With rev-vdW-DF2, we obtain for atomic I adsorbed on Ni/Si-terminated NiSi(111) precovered with 1.3 iPr-amd per nm² (1.54 nm² cell, iPr-amd: N,N'-diisopropylacetamidinate) (remark: the layer rearranges into a higher form than its reference, and a lower one may exist) a sum of net atomic Bader charges over the adsorbate of -0.49 e, an adsorption-induced work function shift Δφ of 0.11 eV and a highest harmonic vibrational frequency of the adsorbate of 114 cm^-1.